rhombohedral Sr2Ni16Ga (R3m); r²SCAN; average partial charge on strontium by Bader partitioning: 1.30 e; average partial charge on nickel by Bader partitioning: -0.19 e; average partial charge on gallium by Bader partitioning: 0.43 e
orthorhombic Mg8IrAg2 (Immm); r²SCAN; Ir 5d PDOS at E_F (states/eV/Ir atom): 0.41; Ag 4d PDOS at E_F (states/eV/Ag atom): 0.022